Computed values

Compound, Space group, Case, Method, Remark, Result
alpha-quartz SiO2, P3221, "S_O–S_O, in its lowest form at each charge", HSE06, the supercell may bias an open shell's anisotropy; depends on the cell's size; not checked against measurements, "Fermi level above E_V at which the stable charge state changes between +2 and +1, for a hydrostatic volume change of -1.5% 1.562 eV; Fermi level above E_V at which the stable charge state changes between +2 and +1, for a hydrostatic volume change of +1.5% 1.474 eV; CTL (+2/+1) referenced to the valence band edge, -2% in-plane biaxial strain on (001) 1.549 eV; CTL (+2/+1) referenced to the valence band edge, +2% in-plane biaxial strain on (001) 1.461 eV; thermodynamic transition level (+2/+1) relative to the valence band maximum, uniaxial stress along [100] giving -1% strain, energetically preferred orientation 1.528 eV; thermodynamic transition level (+2/+1) relative to the valence band maximum, uniaxial stress along [100] giving +1% strain, energetically preferred orientation 1.497 eV"
rock-salt TaC, Fm-3m, Fe on Ta's site, PBEsol, not checked against measurements, "principal value of the isotropic elastic dipole tensor, P (positive = expansive) -5.4 eV"
In2O3 (amorphous), -, "O atom (bonded to 3 In; 3.49 Å from the defect) at interstitial H (charge -1; as a hydroxyl; nearest metals In at 2.7 Å, In at 2.8 Å, In at 2.9 Å, In at 3.2 Å and In at 3.7 Å)", HSE06 on r2SCAN geometries, "such values missed their lab check; a learned potential made the glass; metals trap two of the electrons, and in HSE06 such forms are almost never as stable as charge +1", ¹⁷O quadrupolar coupling constant C_Q 5.22 MHz
bare rhodium (111) substrate, -, "band of the antisymmetric C-H stretch of CH3 bonded to Al (2 modes per cell) at the reacting site after the step AlMe3 → AlMe2* + Me*, 1.0 nm² cell", PBEsol, such values missed their lab check in r2SCAN+rVV10; the product may have lower forms, harmonic vibrational frequency (intensity-weighted average) 3043 cm^-1
amorphous oxide with a metal composition of In:Ga:Zn = 3:1:1, -, "O atom (bonded to 4 In; 2.68 Å from the defect) at an O vacancy with one H 2.7 Å away (charge -1; as H on metal; the missing O was bonded to 4 In; the metals nearest to the vacant site are In at 1.9 Å, In at 2.3 Å, In at 2.6 Å, In at 2.7 Å and In at 2.8 Å)", HSE06 on r2SCAN geometries, "such values missed their lab check; a learned potential made the glass; it may ionize in a larger cell; metals trap two of the electrons, and in HSE06 such forms are almost never as stable as charge +1", ¹⁷O quadrupolar coupling constant C_Q 3.31 MHz
amorphous oxide with a metal composition of In:Ga:Zn = 1:1:2, -, "O atom (bonded to 1 Ga and 3 Zn at 1.85 to 2.34 Å), defect-free, quenched sample 7", HSE06 on r2SCAN geometries, such values missed their lab check; a learned potential made the glass, ¹⁷O quadrupolar coupling constant C_Q 3.36 MHz
product complex of the gas-phase protolysis WCl6 + (CH3)3CNH2 → W((CH3)3CNH)Cl5 + HCl, -, singlet, PW6B95-D3(BJ)//ωB97X-D3(BJ), not checked against measurements, ΔH_298 with respect to the isolated reactants 30.6 kJ/mol
Cl-modified Si(100) (10.2 Cl atoms/nm² added to the clean p(2×2) buckled-dimer surface), -, "recoil ejection of Si from the surface, kick along the outward normal to the Si atom and not to its ligands, which has 1 Si-Si and 3 Si-Cl bonds to the surface or its ligands and lies 1.03 Å below the highest atom, 1.18 nm² cell at 0 K", PBEsol on r2SCAN geometries, the same calculation in r2SCAN missed its lab check on differences between elements' cohesive energies, energy to remove a neutral Si atom to infinity without relaxation 12.89 eV
V_Al near the interface of coherently strained Al0.5Ga0.5N on GaN(0001), -, "1.0 Å into the Al0.5Ga0.5N from interface 2, the N face, (000-1), of GaN against Al0.5Ga0.5N, at a site bonded to 4 N", r²SCAN, one site in one model; the defect moves or rebonds away from this site; not converged with the cell's size; the same calculation in HSE06 missed its lab check, effective U for charge state +3 0.91 eV
monoclinic HfO2, P21/c, "point defect Co_Hf, charge -2, 3 unpaired electrons, no free-carrier scattering, 1e20 defects/cm³, averaged over directions", PBEsol (partly with r2SCAN force constants) + T-matrix and Boltzmann transport, the same calculation in r2SCAN missed its lab check on dopants that give free carriers; the defect's scattering is probably a little low; leaves out scattering by the defect's spin or reorientation; the host's anharmonic force constants fit less well than usual, lattice thermal conductivity κ_L at 300 K for a boundary mean free path of 20 nm 4.77 W m⁻¹ K⁻¹; lattice thermal conductivity κ_L at 300 K for a boundary mean free path of 100 nm 7.16 W m⁻¹ K⁻¹; lattice thermal conductivity κ_L at 300 K for a boundary mean free path of 1000 nm 9.83 W m⁻¹ K⁻¹
MgCl2 (10-14), -, "reaction Mg(dmae)* + Cl* + Hdmae(g) → Mg(dmae)2* + HCl(g) (dmae = 2-dimethylaminoethoxide) at a top Mg atom (originally bonded to 5 Cl), 1.56 nm² cell", r2SCAN+rVV10, not checked against measurements, ΔE of ligand uptake -0.40 eV
monoclinic Ga2O3, -, "point defect Re_Ga, charge +2, spin 1, on the Ga site with 6 O at a mean 2.00 Å, about C1 symmetry, nucleus: Ga with 4 O at 1.81 to 1.92 Å, 3.41 Å from the atom with the most spin", DD-PBE0 on HSE06 geometries, the isotropic part lacks core polarization, "A_iso(⁶⁹Ga) 30.8 MHz; b(⁶⁹Ga) (axial hf term, A∥ = a + 2b) 2.11 MHz"
ZrSiO4, I41/amd, "H_i–La_Zr, charge -1, spin 1/2, about C1 symmetry, nucleus: O with 1 H at 0.99 Å, 1 Si at 1.68 Å, 1 Zr at 2.36 Å and 1 La at 2.57 Å, 2.36 Å from the atom with the most spin", r2SCAN on HSE06 geometries, this charge is never the stable one; in a test radical the isotropic part was over 25% off the all-electron value, Fermi contact hyperfine coupling a_iso of ¹⁷O 1.25 MHz; ¹⁷O dipolar hyperfine coupling T (A∥ = a_iso + 2T) -0.62 MHz
gas-phase dissociation YEt2(NH2) → YEt(NH2) + C2H5, -, -, r2SCAN-D4//ωB97X-D3(BJ), not checked against measurements, BDE at 0 K 2.54 eV
Cl-terminated Ge(100)-(2×1) (one Cl per dimer atom), -, "recoil ejection of GeCl from the surface, kick 25° from the outward normal at a random open azimuth to the group GeCl as a whole, which has 3 Ge-Ge bonds to the surface and whose Ge lies 2.03 Å below the highest atom, 1.28 nm² cell at 0 K", RPBE on r2SCAN geometries, the same calculation in r2SCAN missed its lab check on differences between elements' cohesive energies, neutral GeCl removal energy at frozen geometry 3.73 eV
a-In-Ga-O (cation ratio In:Ga = 1:2), -, hydroxyl's O at interstitial H (charge +1), r2SCAN with a full core hole, such values missed their lab check; a learned potential made the glass; some sites aren't minima in HSE06; some sites include a lasting rearrangement of the glass, "change in centroid energy of an atom's O K-edge absorption on introducing the defect, averaged over the 10 sites with a first coordination shell of 1 In and 1 Ga 0.98 eV; change in centroid energy of an atom's O K-edge absorption on introducing the defect, averaged over the 4 sites with a first coordination shell of 1 In and 2 Ga 0.88 eV"
Al(C2H5)2Cl adsorbed on Al/Cu-terminated θ-CuAl2(101), -, -, detailed balance with unit sticking on r2SCAN+rVV10//rev-vdW-DF2, the same calculation in rev-vdW-DF2 missed its lab check on binding energies, log10 k_des(200 °C) in s⁻¹ -0.1; log10 k_des(300 °C) in s⁻¹ 2.9; log10 k_des(400 °C) in s⁻¹ 5.0
a-InGaZnO4 (cooling rate 3 K/ps), -, "O atom (bonded to 2 In and 2 Ga; 3.97 Å from the defect) at an O vacancy holding one H (charge -1; as H on metal; the missing O was bonded to 2 In and 2 Zn; nearest metals In at 1.7 Å, Zn at 1.9 Å, In at 2.1 Å, Zn at 2.4 Å and Ga at 3.4 Å)", r²SCAN, "not checked against measurements; a learned potential made the glass; it may ionize in a larger cell; metals trap two of the electrons, and in HSE06 such forms are almost never as stable as charge +1; without the cell's charged background, about 0.2 eV higher per unit of positive charge; with the core hole its sign may differ", initial-state contribution to the O 1s binding energy shift from the average over O atoms in the defect-free film 0.62 eV; initial-state chemical shift of the O 1s XPS binding energy from the same atom's defect-free value -0.12 eV
monoclinic ZrO2, P21/c, "N on O's site next to Ta on Zr's site, charge +1, spin 1/2, on the O site with 3 Zr at a mean 2.09 Å, about C1 symmetry, nucleus: Ta with 6 O at 1.93 to 2.20 Å and 1 N at 2.03 Å, part of the defect, 2.03 Å from the atom with the most spin", PBEsol on HSE06 geometries, this charge is never the stable one, ∫(ρ↑ − ρ↓) dV over the atom's Voronoi cell -0.011 electrons
individual Hf atom on the (100) surface of Pt, -, -, transition-state theory on PBEsol with r2SCAN+rVV10's prefactor, "the same calculation in r2SCAN+rVV10 missed its lab check on barriers; the prefactor is assumed, and may be tenfold off", rate constant k_ex(25 °C) per path for exchange with a surface atom 3.8 s⁻¹; rate constant k_ex(100 °C) per path for exchange with a surface atom 900 s⁻¹; rate constant k_ex(250 °C) per path for exchange with a surface atom 450000 s⁻¹; rate constant k_ex(400 °C) per path for exchange with a surface atom 1.4e+07 s⁻¹
Ti–O bond-breaking reaction between OH⁻ and Ti(OSiH3)2(OH)-OSiH3 (titanium silicate in the cluster approximation) under aqueous conditions, -, "3 further explicit waters, etchant at 1 mol/L, hydrolysis", ωB97M-V/C-PCM//B3LYP-D4, "this method missed its lab check; the change with temperature is unreliable; the metal has fewer neighbors than in many solids, so may react far more easily than its film; the metal may hold too few waters; ωB97M-V's barriers on metals are below measured ones; forms with a further bridge, which can be much lower, were left out", "log10 k (Eyring, per bond, k in s⁻¹, 80 °C, 1 M etchant) 9.6"
gaseous InOI, -, name: iodooxoindium, binary-encounter-Bethe (BEB) theory on Hartree-Fock orbitals with an ωB97M-V threshold, this method missed its lab check, maximum total ionisation cross section by electron impact 10.6 Å²
a-In-Zn-O (cation ratio In:Zn = 5:1), -, "O atom (bonded to 3 In at 2.00 to 2.21 Å), defect-free, quenched sample 5", r²SCAN, such values missed their lab check; a learned potential made the glass, ¹⁷O quadrupolar coupling constant C_Q 4.38 MHz; electric-field-gradient (EFG) asymmetry η 0.72
reaction Al(N(CH3)2)* → Al* + N(CH3)2* on Al-terminated D023-ZrAl3(110), -, -, r2SCAN+rVV10//rev-vdW-DF2, this method puts whole depositions too far uphill, reaction energy for separately adsorbed reactants and products -0.60 eV
reaction CoCp2(g) + 3 Al(C2H5)3(g) → CoAl(s) + 2 AlCp(g) + 6 C2H4(g) + 3 C2H6(g) + 3/2 H2(g), -, -, optB88-vdW//rev-vdW-DF2, "this method missed its lab check, putting depositions too far uphill", ΔE_el for the reaction 3.04 eV; Gibbs free energy change at 200 °C for gaseous reactants and products each at 1 bar -2.64 eV; Gibbs free energy change at 300 °C for gaseous reactants and products each at 1 bar -3.70 eV; Gibbs free energy change at 400 °C for gaseous reactants and products each at 1 bar -4.74 eV
hydrogenated amorphous silicon carbide (SiC:H) with 42% H (modelled as Si40C44H60), -, "reaction Si-H + H2S → Si-SH + H2 of one molecule with one Si-H bond, at one 1.49 Å bond picked for a low product, with the attacked Si bonded to 1 H and 3 C, and the leaving H to 1 Si", r2SCAN+rVV10, this method missed its lab check on reaction energies; the glass is a bond-switching model, "ΔE_r (free gas + empty glass → reacted glass + free gaseous byproduct, < 0 if favorable) -0.75 eV"
TS1 for Si-Ge cleavage of Si(GeH3)(OH)F-GeH3 (SiGe cluster model) by aqueous F⁻, -, "3 further explicit waters, etchant at 1 mol/L, associative path; at this point: Si-F forms", ωB97M-V/SMD//B3LYP-D4, -, WBI of the Si–Ge bond to the leaving group 0.91; IAO charge on the central Si atom 1.21 e; IAO charge q(Ge) of the leaving atom 0.17 e; Wiberg index of the developing Si···F bond 0.17
one adsorbed indium atom at a step with a triangular microfacet (B type) on the (0001) surface of hafnium, -, -, transition-state theory on r2SCAN+rVV10 with PBEsol's prefactor, this method missed its lab check on barriers; the slab's magnetism may be an artefact, on-terrace surface-diffusion hopping rate per path at 25 °C 7.2e+08 s⁻¹; on-terrace surface-diffusion hopping rate per path at 100 °C 3.7e+09 s⁻¹; on-terrace surface-diffusion hopping rate per path at 250 °C 2.4e+10 s⁻¹; on-terrace surface-diffusion hopping rate per path at 400 °C 6.6e+10 s⁻¹
bare Cu2O(111), -, "reacted hexafluoroacetylacetone (enol) (split into C5HF6O2 (on Cu) and H (on O)), coverage 0.81 per nm²", r2SCAN on r2SCAN+rVV10 geometries, "another termination may be more stable; the surface is metastable, as it has a lower form; includes a rearrangement of the slab; other products may be lower", vacuum-level shift upon adsorption (vs. the adsorbate-free surface) -0.12 eV
clean α-Al2O3(1-102) surface, -, "etch step Cl2(g) → Cl (on 1 Al) + Cl (on 1 O) (Cl2 breaking its Cl-Cl bond), 1.22 nm² cell", r2SCAN+rVV10, -, dipole change Δμ per cell along the outward surface normal (adsorbed-product state minus starting surface) -0.41 e Å
a shorted capacitor of monoclinic (P21/c) Hf0.5Zr0.5O2 (001) between Ir(110) electrodes, -, "8 cation planes thick, ordered alloy, clamped to the polar phase's lattice, twofold axis a along the polar phase's long axis, fcc Ir strained to fit the film, abrupt single-domain model, at the narrower of its two interfaces", r2SCAN+rVV10, not checked against measurements, distance between the film's outermost cation plane and the first electrode plane 2.65 angstrom; buckling Δz of the first electrode plane 0.27 angstrom; net Bader charge on the half of the electrode adjacent to the interface -0.32 e/nm²; average Bader charge of the film's outermost O atoms -1.17 e; maximum O–cation rumpling at the film's termination (positive for O outward) 1.08 angstrom
wurtzite GaN, P63mc, "K on Ga's site, charge +1, spin 3/2, about Cs symmetry, nucleus: Ga with 4 N at 1.92 to 1.96 Å, 1.96 Å from the atom with the most spin, mean of 2 alike", r2SCAN on HSE06 geometries, a state with opposed spins is lower; the ground state is unsure, ⁶⁹Ga quadrupolar coupling constant C_Q 18.0 MHz; ∫(ρ↑ − ρ↓) dV over the atom's Voronoi cell -0.005 electrons